Computed values

We ran LC-ωPBE-D3(BJ)/SMD//B3LYP-D4 on the aqueous oxidation of the Si-H bond of Si(SiH3)F2-H (a cluster model of silicon) by H2O2 (3 further explicit waters, etchant at 1 mol/L, multistep oxidation) (remark: this method missed its lab check) and found that its complexation free energy at 25 °C (reactant complex minus separated reactants) is 27.8 kJ mol⁻¹, its G(TS1) − G(separated reactants) for Si–O bond formation with H transfer at 25 °C is 33.1 kJ mol⁻¹, its G(adduct intermediate) − G(separated reactants) at 25 °C is 31.9 kJ mol⁻¹, its G(TS2) − G(separated reactants) for H–O bond making, Si–H and O–O bond breaking and H transfer at 25 °C is 116.1 kJ mol⁻¹ and its G(product complex) − G(separated reactants) at 25 °C is -440.5 kJ mol⁻¹.
We ran DLPNO-CCSD(T)/CBS//B3LYP-D4 plus ωB97M-V/SMD solvation on the reaction in water of the HF2⁻ anion with the silicon nitride model compound Si(NH2)3-NHSiH3 to break the Si–N bond (3 additional explicit water molecules, 1 M etchant, associative mechanism) (remark: this method missed its lab check) and found that its complexation free energy at 25 °C (reactant complex minus separated reactants) is 25.4 kJ mol⁻¹, its ΔG_TS1 relative to the sum of the isolated reactants (Si–F bond making, T = 25 °C) is 35.5 kJ mol⁻¹, its Gibbs free energy of the first intermediate (adduct) relative to the separated reactants at 25 °C is -22.7 kJ mol⁻¹, its ΔG(IM2) relative to isolated reactants (adduct, T = 25 °C) is 36.7 kJ mol⁻¹, its Gibbs energy ΔG of transition state 3 (hydrogen transfer step) with respect to infinitely separated reactants at 25 °C is 45.5 kJ mol⁻¹ and its Int3 adduct free energy vs. free reactants (25 °C) is 11.7 kJ mol⁻¹.
When the aqueous Ge(SiH3)(OH)2-SiH3 + F⁻ reaction (Ge–Si cleavage, SiGe cluster model) (4 additional explicit water molecules, 1 M etchant, associative mechanism) is calculated with ωB97M-V/C-PCM//B3LYP-D4 (remark: this method missed its lab check), the complexation free energy at 25 °C (reactant complex minus separated reactants) is 12.9 kJ mol⁻¹, the ΔG_TS1 relative to the sum of the isolated reactants (Ge–F bond making, T = 25 °C) is 31.8 kJ mol⁻¹, the Gibbs free energy of the first intermediate (adduct) relative to the separated reactants at 25 °C is 20.8 kJ mol⁻¹, the Gibbs free energy of TS2 (Ge–Si bond cleavage) relative to the separated reactants at 25 °C is 107.4 kJ mol⁻¹, the Gibbs free energy of the second intermediate (bond cleaved, new group on the central atom) relative to the separated reactants at 25 °C is 104.8 kJ mol⁻¹ and the ΔG(TS3, 2 H transfers) vs. separated reactants at 25 °C is 120.0 kJ mol⁻¹.
When the aqueous oxidation of the Ge-Si bond of GeH2-Si on an edge of a ten-atom cage cut from silicon and capped with H, as on a (100) face, with Si elsewhere (a cluster model of SiGe) by HO2⁻ (stepwise oxidative pathway, 1 M etchant, 3 added explicit waters) is calculated with r²SCAN-D4/SMD//B3LYP-D4 (remark: this method missed its lab check), the complexation free energy at 25 °C (reactant complex minus separated reactants) is 26.3 kJ mol⁻¹, the ΔG_TS1 relative to the sum of the isolated reactants (Si–O bond making, T = 25 °C) is 35.4 kJ mol⁻¹, the Gibbs free energy of the intermediate (bond intact) relative to the separated reactants at 25 °C is 11.3 kJ mol⁻¹, the Gibbs energy of the second transition state relative to the separated reactants (Ge-O forms, Ge-Si breaks and O-O breaks, 25 °C) is 22.1 kJ/mol and the G(product complex) − G(separated reactants) at 25 °C is -383.2 kJ mol⁻¹.
When the Ge(OH)3-GeH3 + CH3COOOH reaction (aqueous Ge-Ge oxidation, cluster model of Ge) (stepwise oxidative pathway, 1 M etchant, 3 added explicit waters) is calculated with r²SCAN-D4/SMD//B3LYP-D4 (remark: this method missed its lab check), the complexation free energy at 25 °C (reactant complex minus separated reactants) is 16.7 kJ mol⁻¹, the ΔG_TS1 relative to the sum of the isolated reactants (Ge–O bond making, T = 25 °C) is 65.3 kJ mol⁻¹, the G(adduct intermediate) − G(separated reactants) at 25 °C is 51.7 kJ mol⁻¹, the free energy of the second transition state (formation of the Ge-O bond with cleavage of the Ge-Ge and O-O bonds) with respect to the isolated reactants at 25 °C is 60.2 kJ mol⁻¹ and the G(product complex) − G(separated reactants) at 25 °C is -347.8 kJ mol⁻¹.
We ran PBE0-D3(BJ)/SMD//B3LYP-D4 on HF2⁻-induced Si–Si cleavage of Si(SiH3)2(OH)-SiH3 in water (cluster model for Si) (1 further explicit water, etchant at 1 mol/L, associative path) (remark: this method missed its lab check; with so few waters the separated reactants lie too high, so the etchant seems too reactive) and found that its complexation free energy at 25 °C (reactant complex minus separated reactants) is 14.6 kJ mol⁻¹, its ΔG_TS1 relative to the sum of the isolated reactants (Si–F bond making, T = 25 °C) is 58.1 kJ mol⁻¹, its Gibbs free energy of the first intermediate (adduct) relative to the separated reactants at 25 °C is 42.0 kJ mol⁻¹, its Gibbs free energy of the second intermediate (bond cleaved, new group on the central atom) relative to the separated reactants at 25 °C is 67.4 kJ mol⁻¹ and its G(product complex) − G(separated reactants) at 25 °C is -63.8 kJ mol⁻¹.
We ran PBE0-D3(BJ)/SMD//B3LYP-D4 on the aqueous cleavage of the Si-N bond of Si(OPO(OH)2)(OH)2-NHSiH3 (a cluster model of nitride in phosphoric acid) by OH⁻ (3 additional explicit water molecules, 1 M etchant, associative mechanism) (remark: this method missed its lab check) and found that its complexation free energy at 25 °C (reactant complex minus separated reactants) is -95.6 kJ mol⁻¹, its G(TS1) − G(separated reactants) for Si–O bond formation with H transfer at 25 °C is -33.2 kJ mol⁻¹, its G(adduct intermediate) − G(separated reactants) at 25 °C is -89.5 kJ mol⁻¹, its Gibbs free energy of TS2 (Si–N bond cleavage) relative to the separated reactants at 25 °C is -72.6 kJ mol⁻¹ and its G(product complex) − G(separated reactants) at 25 °C is -119.1 kJ mol⁻¹.
When the wet-etch step in which aqueous F⁻ breaks the Si-C bond of the SiC or SiCO model cluster SiF3-CH2SiH3 (3 additional explicit water molecules, 1 M etchant, associative mechanism) is calculated with ωB97M-V/SMD//B3LYP-D4 (remark: this method missed its lab check), the complexation free energy at 25 °C (reactant complex minus separated reactants) is 34.0 kJ mol⁻¹, the Gibbs free energy of the first intermediate (adduct) relative to the separated reactants at 25 °C is -12.1 kJ mol⁻¹, the G(TS2) − ΣG(isolated reactants) for the Si–O bond-forming step at 25 °C is 10.1 kJ mol⁻¹, the ΔG(IM2) relative to isolated reactants (adduct, T = 25 °C) is 8.7 kJ mol⁻¹, the Gibbs energy of the third transition state relative to the separated reactants (Si-C breaks and H transfer, 25 °C) is 110.7 kJ/mol and the G(product complex) − G(separated reactants) at 25 °C is -100.5 kJ mol⁻¹.
We ran DLPNO-CCSD(T)/CBS//B3LYP-D4 plus ωB97M-V/SMD solvation on the silicon nitride wet-etch step in which water, aided by HF, cleaves the Si-N bond of the model cluster Si(OH)3-NH2 in aqueous solution (3 additional explicit water molecules, 1 M etchant, associative mechanism) (remark: this method missed its lab check) and found that its complexation free energy at 25 °C (reactant complex minus separated reactants) is 7.9 kJ mol⁻¹, its ΔG_TS1 relative to the sum of the isolated reactants (Si–O bond making, T = 25 °C) is 21.1 kJ mol⁻¹, its G(adduct intermediate) − G(separated reactants) at 25 °C is 1.6 kJ mol⁻¹, its ΔG(TS2, Si–N cleavage + H transfer) vs. separated reactants at 25 °C is 10.6 kJ mol⁻¹ and its G(product complex) − G(separated reactants) at 25 °C is -56.1 kJ mol⁻¹.
We ran PBE0-D3(BJ)/SMD//B3LYP-D4 on the aqueous cleavage of the Ga-O bond of Ga(OH)2(H2O)-OSn(OH)3 (a cluster model of an oxide of In, Ga, Zn or Sn, such as IGZO or ITO) by acid hydrolysis with H3O⁺ (3 additional explicit water molecules, 1 M etchant, hydrolysis) (remark: this method missed its lab check; includes the metal's uptake of water; the metal may hold too few waters; forms with a further bridge, which can be much lower, were left out) and found that its complexation free energy at 25 °C (reactant complex minus separated reactants) is -50.4 kJ mol⁻¹, its activation free energy ΔG‡ for breaking the Ga-O bond at 25 °C (referenced to infinitely separated reactants) is -10.7 kJ mol⁻¹ and its G(product complex) − G(separated reactants) at 25 °C is -41.6 kJ mol⁻¹.
When the Ta-N bond-breaking reaction in wet etching of an oxidized tantalum nitride surface (modeled as the cluster TaO(OH)2-NHTaO(OH)2) by aqueous HF (3 additional explicit waters, etchant concentration 1 mol/L, via initial coordination of the entering group to the metal) is calculated with ωB97M-V/C-PCM//B3LYP-D4 (remark: this method missed its lab check; includes the metal's uptake of water; the metal may hold too few waters; forms with a further bridge, which can be much lower, were left out), the complexation free energy at 25 °C (reactant complex minus separated reactants) is -98.9 kJ mol⁻¹, the G(TS1) − G(separated reactants) for Ta–F bond formation with H transfer at 25 °C is 18.2 kJ mol⁻¹, the G_rel of the intermediate after coordination of a new non-water ligand to the metal and before bond cleavage (25 °C, reference: separated reactants) is -119.1 kJ mol⁻¹, the Gibbs free energy of TS2 (Ta–N bond cleavage) relative to the separated reactants at 25 °C is 53.4 kJ mol⁻¹ and the G(product complex) − G(separated reactants) at 25 °C is -218.1 kJ mol⁻¹.
When Si–N bond cleavage in Si(NH2)3-NHSi(CH3)3 (a cluster model of SiCN) by OH⁻ in aqueous solution (3 additional explicit water molecules, 1 M etchant, associative mechanism) is calculated with r²SCAN-D4/SMD//B3LYP-D4 (remark: this method missed its lab check), the complexation free energy at 25 °C (reactant complex minus separated reactants) is 21.4 kJ mol⁻¹, the ΔG_TS1 relative to the sum of the isolated reactants (Si–O bond making, T = 25 °C) is 69.5 kJ mol⁻¹, the Gibbs free energy of the first intermediate (adduct) relative to the separated reactants at 25 °C is 41.6 kJ mol⁻¹, the ΔG of TS2 vs. separated reactants (H transfer, 25 °C) is 56.7 kJ mol⁻¹, the ΔG(IM2) relative to isolated reactants (adduct, T = 25 °C) is 44.7 kJ mol⁻¹ and the G(product complex) − G(separated reactants) at 25 °C is -22.7 kJ mol⁻¹.